Calculated properties

isolated neutral C–Kr atom pair, lowest electronic state found, spin-unrestricted
functional: scalar-relativistic r2SCAN
expectation value of S² (0.9 Å apart): 2.01
expectation value of S² (1 Å apart): 2.01
expectation value of S² (1.1 Å apart): 2.01
expectation value of S² (1.2 Å apart): 2.01
expectation value of S² (1.3 Å apart): 2.01
expectation value of S² (1.4 Å apart): 2.02